Simulation summary

Calculations on In4Bi (C2/m, monoclinic) with GGA-PBEsol yield a lattice constant a of 9.998 Å, a lattice constant b of 4.678 Å, a lattice constant c of 7.239 Å, a density of 8.220 g/cm³, a mean distance to the nearest neighbour of 3.197 Å and a β of the conventional cell of 127.1 °. With r²SCAN, we obtain for AuCu3 (P6_3/mmc, hexagonal) a lattice constant a of 5.281 Å and a lattice constant c of 4.315 Å. With r²SCAN, we obtain for Zn_Ga (site 2 of 2) in Ga3AlAs2Sb2 (C2, monoclinic) (substituted fraction x = 1/12) a lattice constant a of 13.20 Å, a lattice constant b of 5.895 Å, a lattice constant c of 5.897 Å, a mean distance from the doped site to its 4 nearest neighbours of 2.537 Å and a change in volume per atom of -0.244 %. With GGA-PBEsol, we obtain for SrY2F8 (P4/mmm) a lattice constant a of 5.356 Å and a lattice constant c of 5.822 Å. With r²SCAN, we obtain for B_Te in Zr5Te4 (I4/m, tetragonal) (substituted fraction x = 1/12) a lattice constant a of 10.88 Å, a lattice constant c of 3.839 Å, a mean distance from the doped site to its 6 nearest neighbours of 2.564 Å and a change in volume per atom of -0.712 %. With r2SCAN+D3(BJ), we obtain for Cd_Bi in tetradymite-type Bi2Te2Se (substituted fraction x = 1/14) a lattice constant a of 4.280 Å, a lattice constant c of 30.78 Å, a mean distance from the doped site to its 6 nearest neighbours of 2.976 Å and a change in volume per atom of -1.720 %. With r²SCAN, we obtain for HfFe2Al (P4/mmm, tetragonal) (remark: doubtful: the run may have ended in a false, metastable or unconverged electronic or spin state) a lattice constant a of 4.197 Å and a lattice constant c of 3.048 Å. With r²SCAN, we obtain for Pb_Bi in BaPd4Bi2 (P4_2/mnm, tetragonal) (substituted fraction x = 1/8) a lattice constant a of 8.625 Å, a lattice constant c of 4.206 Å, a mean distance from the doped site to its 6 nearest neighbours of 2.799 Å and a change in volume per atom of -0.281 %. Calculations on Co substituting for Ni (5-fold site) in UNi2As2 (Cmme) (1 in 12) with GGA-PBEsol yield a lattice constant a of 5.838 Å, a lattice constant b of 5.839 Å, a lattice constant c of 9.019 Å, a mean distance from the doped site to its 5 nearest neighbours of 2.279 Å and a change in volume per atom of -0.329 %. With r²SCAN, we obtain for In6P2As3Sb (Pmm2, orthorhombic) a lattice constant a of 4.321 Å, a lattice constant b of 13.01 Å, a lattice constant c of 6.103 Å, a density of 5.312 g/cm³, a mean distance to the nearest neighbour of 2.613 Å and a mean distance from In to its 4 nearest neighbours of 2.651 Å. With r²SCAN, we obtain for Ca8As5S (I-4, tetragonal) a lattice constant a of 8.853 Å and a lattice constant c of 8.914 Å. With r²SCAN, we obtain for Sr_La in LiLa2FeO6 (R-3, rhombohedral) (substituted fraction x = 1/8) (remark: not the ground state) a lattice constant a of 5.445 Å, a lattice constant c of 13.08 Å, a mean distance from the doped site to its 9 nearest neighbours of 2.679 Å and a change in volume per atom of -0.117 %.